Simulation summary

formula & space group & theory & mass density [g cm⁻³] & energy above the lowest-energy combination of other phases [meV per atom] & cohesive energy of the solid [eV atom⁻¹] \\
\hline
Na4TiO4 & Cmcm & r2SCAN+rVV10 & 2.73 & 50 & 4.60 \\